First-principles data

| crystal | case | method | remark | result |
|---|---|---|---|---|
| dicobalt hexacarbonyl tert-butylacetylene adsorbed on Si(111), with one CH3 on each top Si atom | molecularly adsorbed at 0.87 per nm² | r2SCAN+rVV10 | - | deformation energy of the substrate 0.03 eV; adsorbate distortion energy 0.01 eV; interaction energy of the deformed adsorbate and surface -0.72 eV; non-local dispersion part of the adsorption energy -0.57 eV |
| AlN(0001) with every outermost Al atom capped, 75% by NH2 and 25% by NH3 | reaction N-H* + HfCp2Me2 → N-Hf(C5H5)2Me* + CH4 (HfCp2Me2 = bis(cyclopentadienyl)dimethylhafnium), 1.00 nm² periodic slab, gas held at 10 Pa | transition-state theory on rev-vdW-DF2//r2SCAN+rVV10 | not checked against measurements; the polar slab has an unscreened field; with estimated vibrations | Arrhenius activation energy of the gaseous product's desorption step, 250 °C 0.19 eV; log10 k in s⁻¹ for the product desorption step at 250 °C 12.3 |
| SiF-covered Si-terminated C54-TiSi2(111) | slab cell with a surface area of 1.36 nm² | optB88-vdW//rev-vdW-DF2 | not checked against measurements | mean formation energy per adsorbate at 0.7 per nm², referenced to HF(g), SiH4(g) and H2(g) -1.09 eV; mean formation energy per adsorbate at 8.8 per nm², referenced to HF(g), SiH4(g) and H2(g) -1.43 eV |
| Al,Ta co-doped antipolar orthorhombic Pbca HfO2 with 12.5% Al and 12.5% Ta on the cation sites | fully relaxed Hf24Al4Ta4O64 supercell, one special quasi-random structure | r2SCAN+rVV10 | - | Al effective coordination number 5.2; mean bond distance of Al to its bonded neighbours 1.950 Å; Hf effective coordination number 6.8; mean bond distance of Hf to its bonded neighbours 2.126 Å; Ta effective coordination number 6.7; mean bond distance of Ta to its bonded neighbours 2.044 Å |
| thermal atomic layer deposition of CoSi from sequential pulses of cyclopentadienylcobalt dicarbonyl and SiH3N(CH3)2 on the Co/Si-terminated CoSi(100) surface | doses: 10 Pa for 2 s then 100 Pa for 10 s, with 5 s purges | a mean-field microkinetic model on rev-vdW-DF2 (worse than guessing on published processes) | this model missed its lab check; growth from the precursor alone may be false; the model has no sink for the precursor's carbon, so any that stays limits growth; no growth of CoSi, with solid C favoured; that may be false, as this functional puts deposition too far uphill | net growth per cycle of cobalt at a deposition temperature of 100 °C 0.00 atoms/nm²; net growth per cycle of silicon at a deposition temperature of 100 °C 0.00 atoms/nm²; net growth per cycle of cobalt at a deposition temperature of 200 °C 0.00 atoms/nm²; net growth per cycle of silicon at a deposition temperature of 200 °C 0.00 atoms/nm²; net growth per cycle of cobalt at a deposition temperature of 400 °C 0.15 atoms/nm²; net growth per cycle of silicon at a deposition temperature of 400 °C 0.30 atoms/nm² |
| stack of α-In2Se3-type Ga2Se3 (fourfold side up), α-In2Se3-type Ga2Se3 (fourfold side down) and α-In2Se3-type Ga2Se3 (fourfold side up) (bottom to top) in AcBbA BcCaB CbAaC stacking | stacking listed bottom to top, anions in uppercase | LDA | not checked against measurements; the LDA lacks long-range dispersion | interlayer binding energy per interface 9.85 meV/Å² |
| bare Mo(110) | reaction [C4H9S]* + SiH2(NEt2)2 → NEt2* + [C4H9S]SiH2(NEt2) (SiH2(NEt2)2 = bis(diethylamino)silane) at a full inhibitor layer of butanethiol (bound by BuSH → C4H9S* + ½ H2; 5.9 per nm²), less one molecule per cell,, 1.54 nm² cell | rev-vdW-DF2//r2SCAN+rVV10 | not checked against measurements; from a constrained structure, not a true saddle | apparent activation energy relative to the separated reactants 4.50 eV; activation barrier relative to the adsorbed state 5.00 eV |
| a-HfO2 surface, F surface density 6.7 nm⁻² | etch step *HfF4 + HF(g) → *HfF4-F + H (on 1 O) (HF splitting its H-F bond), seven-coordinate hafnium site, initial bond distances 1.96, 2.03, 2.03 Å to oxygen and 2.16, 2.18, 2.25, 2.43 Å to fluorine, 1.19 nm² cell | HSE06-D3(BJ)//r2SCAN+rVV10 | not checked against measurements; one patch of a glass that a learned potential made; one site of one small amorphous model; other bonds change too; the product isn't quite the equation's; the surface is metastable, as it has a lower form | product energy with respect to the separated reactants -0.78 eV |